Simulation summary

Crystal & Symmetry & System & Method & Remark & Result \\
\hline
triclinic Hf1 O4 Zr1 & P$\bar{1}$ & gadolinium on the zirconium site, alloy with ordered site occupancies, growth conditions best suited to forming the defect, μ_Gd − μ_Gd(elemental) = -7.92 eV, μ_Zr − μ_Zr(elemental) = -9.04 eV & r2SCAN with HSE06 band edges & the guest's 4f shell is frozen; not checked against measurements & charge-state +1 formation energy (E$_{F}$ at the VB maximum) 1.41 eV; charge-state -1 formation energy (E$_{F}$ at the VB maximum) 2.84 eV; E$_{form}$ (E$_{F}$ at midgap) 0.15 eV \\
sinoite (Si$_{2}$ON$_{2}$) & - & platinum on the silicon site & DD-RSH-CAM & spin-orbit coupling matters here, and is left out; less sure for a partly filled d or f shell; the host's gap may be too wide & (+/0) defect level above the top of the valence band 1.73 eV; (+/0) defect level below the bottom of the conduction band 6.38 eV; (0/-) defect level above the top of the valence band 3.19 eV; (0/-) defect level below the bottom of the conduction band 4.91 eV; (-/2-) defect level above the top of the valence band 4.98 eV; (-/2-) defect level below the bottom of the conduction band 3.13 eV \\
the gas-phase ion-pair formation e⁻ + BH2(OH) → BH2⁺ + OH⁻ + e⁻ & - & - & B2GP-PLYP-D3(BJ)//ωB97X-D3(BJ) & not checked against measurements & minimum energy thermochemically required for the reaction at 0 K 12.88 eV \\
pristine RuAl(110) & - & surface Ru atom (bonded to 6 Al and 4 Ru, and to N of the adsorbate; 0.1 Å above the adsorbate-free surface's top heavy atom) beside reacted NO (split into N (on Al and Ru) and O (on Al and Ru)), coverage 1.00 × 10¹⁴ cm⁻² & r2SCAN on r2SCAN+rVV10 geometries & other products may be lower & Bader charge on Ru in the ground state -1.02 e; net Bader charge of the core-ionized ruthenium atom, core-hole charge included -1.02 e \\
the reaction CCHCHCHC* → CHCHCHC* + C* on Si-terminated hexagonal MoSi2(10-11) & - & - & harmonic transition-state theory on rev-vdW-DF2 & this method missed its lab check on barriers; the saddle has no imaginary mode on a rigid slab; the surface itself rearranges; the barrier may be too low, as DFT didn't follow the whole path & log10 of the forward rate coefficient in s⁻¹ at 200 °C -4.1; log10 of the forward rate coefficient in s⁻¹ at 300 °C -1.2; log10 of the forward rate coefficient in s⁻¹ at 400 °C 0.8; log10 of the backward rate constant in site⁻¹ s⁻¹ at 300 °C and unit coverages 0.4 \\
bare (0001) β-Si$_{3}$N$_{4}$ & - & surface N atom (bonded to H and 2 Si; 0.3 Å below the adsorbate-free surface's top heavy atom) beside reacted MeOH (split into CH3O (on Si) and H (on N)), coverage 0.67 × 10¹⁴ cm⁻² & r2SCAN ΔSCF on r2SCAN+rVV10 geometries & its lab check passed, but had no case like this; the surface is metastable, as it has a lower form; other products may be lower & N 1s XPS peak position on a binding-energy scale zeroed at the adsorbate-free surface's vacuum level and calibrated with one measured line 403.42 eV; N 1s chemical shift referenced to the substrate's own N 1s line 0.78 eV; N 1s BE shift from the substrate line (initial-state part only) 0.19 eV; ΔBE_final(N 1s) vs. substrate peak 0.59 eV \\
Ru(0001) (one adatom) & - & reaction RuCl2(CO)2* → RuCl2(CO)2(g) at the added Ru atom (originally bonded to 3 Ru), A = 1.57 nm² per surface cell & RPBE//r2SCAN+rVV10 & not checked against measurements; a state may be metastable; its electronic state is in doubt & energy cost of releasing the etch product from the surface into the gas phase 2.45 eV \\
B-doped, O-deficient anatase TiO$_{2}$ (2 B_Ti + 1 V_O in 12 f.u.) & - & lowest-energy configuration found, relaxed to zero stress, space group P1, parent anatase axes with a ≤ b, single domain at 0 K and constant strain & r2SCAN+rVV10 with PBEsol's Born charges and ε∞ & this method missed its lab check & average static dielectric constant 29.7; static κ along the a axis 34.1; static dielectric constant along b 34.7; static dielectric constant along c 20.4 \\
diamond cubic Si & - & substitutional platinum impurity, charge +1, spin 1/2, about C3v symmetry, nucleus: Si with 3 Si at 2.35 to 2.38 Å and 1 Pt at 2.36 Å, 3.93 Å from the atom with the most spin, mean of 3 alike & PBEsol on HSE06 geometries & rough, as it's sensitive to the k-mesh; the isotropic part lacks core polarization & Fermi-contact hyperfine coupling a for silicon-29 -6.61 MHz; A$_{dip}$(²⁹Si) (A∥ = A$_{iso}$ + 2A_dip) -3.40 MHz \\
a-InGaZnO (In:Ga:Zn = 3:1:2) & - & In atom (neighbours O at 2.05, 2.08, 2.20 and 2.29 Å; nearest metal In at 3.23 Å; 1.92 Å from the defect) with the most spin in its sphere at an O vacancy (charge +1; the missing O was bonded to 2 In and 1 Ga; nearest metals In at 1.9 Å, In at 2.1 Å, Ga at 2.3 Å, In at 3.3 Å and In at 3.7 Å) & LAK on r2SCAN geometries & not checked against measurements; a learned potential made the glass; it may ionize in a larger cell; the isotropic part lacks core polarization; this form is never the stable one in HSE06 & A$_{iso}$(¹¹⁵In) 1599 MHz; smallest-magnitude principal value of the ¹¹⁵In hyperfine tensor 1528 MHz; ¹¹⁵In HFCC (intermediate-magnitude principal component) 1532 MHz; principal value of A(¹¹⁵In) with the largest magnitude 1738 MHz \\
Si-O hydrolysis in Si(NH$_{2}$)$_{2}$(OH)-OSiH$_{3}$ (SiON cluster model, aqueous, H$_{3}$PO$_{4}$-assisted) & - & 3 additional explicit water molecules, 1 M etchant, associative mechanism & PBE0-D3(BJ)/SMD//B3LYP-D4 & this method missed its lab check & G(INT4, adduct) − G(separated reactants) at 25 °C -49.6 kJ mol⁻¹; G$_{rel}$ of the 5th TS (Si-O bond scission, T = 25 °C, referenced to separated reactants) -18.7 kJ mol⁻¹; relative Gibbs energy of intermediate 5 (adduct, 25 °C, separated reactants = 0) -55.5 kJ mol⁻¹; Gibbs energy of the sixth transition state relative to the separated reactants (Si-O forms, 25 °C) -4.6 kJ/mol; Gibbs free energy of intermediate 6 (adduct) relative to the separated reactants at 25 °C -38.1 kJ mol⁻¹; relative Gibbs energy of adduct IM7 at 25 °C (separated reactants = 0) -26.9 kJ mol⁻¹ \\
W (110), bare & - & reaction C5H13O2Si* + H2O → C5H14O2Si + OH* at a full inhibitor layer of trimethoxy(propyl)silane (bound by Si(nPr)(OMe)3 → SiC5H13O2* + CH2O* + ½ H2; 2.0 per nm²), in-plane cell area 1.48 nm², pressure of the gas 10 Pa & transition-state theory on rev-vdW-DF2//r2SCAN+rVV10 & r2SCAN+rVV10 missed its lab check on layers' densities and losses; a higher saddle may lie on the way; the reference surface relaxed to a lower form & k$_{B}$ T² d ln k/dT for the reaction from the adsorbed state at 250 °C 0.15 eV; log10 k$_{fwd}$ (k$_{fwd}$ in s⁻¹, adsorbed reactant) at 250 °C 12.0; log10 of the reactive sticking probability at 250 °C -3.3 \\
Ge-Si bond breaking by HF$_{2}$⁻(aq) in SiGe modeled as a Ge(OH)$_{2}$F-SiH$_{3}$ cluster & - & 3 extra explicit H2O, [etchant] = 1 M, associative alternative to the lowest pathway found & ωB97M-V/SMD//B3LYP-D4 & this method missed its lab check; ωB97M-V's barriers for Ge and SiGe are far above those from measured etch rates & Gibbs free energy of activation ΔG‡ at 25 °C for the greatest climb from the reactants or any previously reached minimum 159.0 kJ mol⁻¹ \\
HfCl$_{2}$ on Hf/N-terminated HfN(100) & - & - & optB88-vdW//rev-vdW-DF2 & the same calculation in rev-vdW-DF2 missed its lab check & ΔE$_{f}$ (vs. Hf(s), HCl(g), H$_{2}$(g)) -4.52 eV \\
gas-phase reaction Ta(NMe2)5 + HF → TaF(NMe2)4 + HNMe2 & - & - & transition-state theory on ωB97M-V//PBE0-D3(BJ) & not checked against measurements; the reactants first form a complex; the barrier from the reactants' complex may be much higher & decadic logarithm of the rate per molecule (s⁻¹) at T = 200 °C with 100 Pa of the co-reactant 6.7; decadic logarithm of the rate per molecule (s⁻¹) at T = 300 °C with 100 Pa of the co-reactant 6.0; decadic logarithm of the rate per molecule (s⁻¹) at T = 400 °C with 100 Pa of the co-reactant 5.5 \\
Hf$_{0.5}$Zr$_{0.5}$O$_{2}$ in space group Pca2₁ (No. 29) & - & film constrained in plane to the (111) net of the polar phase, biaxially strained by 0%, own lowest-energy orientation, alloy modeled by one Hf$_{16}$Zr$_{16}$O$_{64}$ SQS & r2SCAN+rVV10 & - & average Bader charge per Hf atom 2.73 e; average Bader charge per Zr atom 2.69 e; average Bader charge per O atom -1.36 e \\
β-Mo$_{2}$N(001) surface reaction Mo(NH)Br(ad) + H(ad) → Mo(NH)(ad) + HBr(ad) (Mo/N termination) & - & - & optB88-vdW//rev-vdW-DF2 & this method puts whole depositions too far uphill; the program warned about an electronic state & reaction energy at infinite separation of the adsorbed species 2.79 eV \\
C$_{2}$H$_{6}$(ads) → 2 CH$_{3}$(ads) on NiAl(110) with Al/Ni termination & - & - & harmonic transition-state theory on r2SCAN+rVV10//rev-vdW-DF2 & the same calculation in rev-vdW-DF2 missed its lab check on barriers; the surface itself rearranges & log10 of the forward rate coefficient in s⁻¹ at 200 °C -19.4; log10 of the forward rate coefficient in s⁻¹ at 300 °C -14.1; log10 of the forward rate coefficient in s⁻¹ at 400 °C -10.3; log10 of the backward rate constant in site⁻¹ s⁻¹ at 300 °C and unit coverages -7.0; log10 of the reactive sticking coefficient at 300 °C -26.3 \\
Al(acac)(CH3)2 adsorbed on Rh(111) & - & acac: acetylacetonate & detailed balance with unit sticking on optB88-vdW//rev-vdW-DF2 & the same calculation in rev-vdW-DF2 missed its lab check on binding energies; a bond is so stretched that an adsorbate may be little more than its pieces; some starts fell apart, so it may be short-lived & log10 k$_{des}$(200 °C) in s⁻¹ -1.3; log10 k$_{des}$(300 °C) in s⁻¹ 2.6; log10 k$_{des}$(400 °C) in s⁻¹ 5.2 \\
an isolated pair of neutral Be and Pd atoms & - & lowest electronic state found, positive if the Pd end is positive & scalar-relativistic r2SCAN & - & electric dipole moment at an internuclear distance of 0.9 Å -1.80 D; electric dipole moment at an internuclear distance of 1 Å -0.12 D; electric dipole moment at an internuclear distance of 1.1 Å 0.58 D; electric dipole moment at an internuclear distance of 1.2 Å 0.88 D; electric dipole moment at an internuclear distance of 1.3 Å 0.99 D; electric dipole moment at an internuclear distance of 1.4 Å 0.98 D \\
amorphous In-Ga-O with In:Ga = 3:1 & - & O atom (neighbours Ga at 1.84 Å (which has 4 O), In at 2.09 Å (6 O), In at 2.13 Å (5 O); 2.52 Å from the defect) at an O vacancy holding one H (charge +1; as H on metal; the missing O was bonded to 1 In and 2 Ga; nearest metals Ga at 1.7 Å, In at 2.2 Å, Ga at 2.4 Å, Ga at 2.7 Å and Ga at 3.5 Å) & r2SCAN & such values missed their lab check; a learned potential made the glass & C_Q (e²qQ/h) of ¹⁷O 4.89 MHz; quadrupole asymmetry parameter η 0.41 \\
orthorhombic B4 Ca2 Rh5 & Fmmm & r2SCAN-relaxed structure, a < b < c & PBEsol + Boltzmann transport with a constant relaxation time & the same calculation in r2SCAN missed its lab check on Hall coefficients for a constant mean free path & initial slope dρ_H/dB of the ordinary Hall resistivity for B ∥ a at 295 K (negative if electron-like) 4.05 ×10⁻¹⁰ m³/C; ordinary low-field Hall coefficient R$_{H}$ for B ∥ b at 295 K (negative for electrons) 6.68 ×10⁻¹⁰ m³/C; ordinary Hall resistivity per unit field ρ$_{H}$/B at 295 K for weak B along c (negative for electron-like conduction) 4.98 ×10⁻¹⁰ m³/C; orientation-averaged normal Hall coefficient at 295 K (low field, negative for n-type conduction) 5.23 ×10⁻¹⁰ m³/C \\
an isolated pair of neutral Kr and Rb atoms & - & lowest electronic state found, head-on collision, by centre-of-mass energy & scalar-relativistic Hartree-Fock & not checked against measurements & distance of closest approach r$_{0}$ at E = 1 eV 2.735 angstrom; distance of closest approach r$_{0}$ at E = 3 eV 2.368 angstrom; distance of closest approach r$_{0}$ at E = 10 eV 1.972 angstrom; distance of closest approach r$_{0}$ at E = 30 eV 1.601 angstrom; distance of closest approach r$_{0}$ at E = 100 eV 1.196 angstrom; distance of closest approach r$_{0}$ at E = 300 eV 0.889 angstrom \\
the gas-phase dissociation LaCl3(OH2)⁻ → LaCl2(OH2) + Cl⁻ & - & - & ωB97M-V//ωB97X-D3(BJ) & not checked against measurements & dissociation energy at 0 K 2.84 eV \\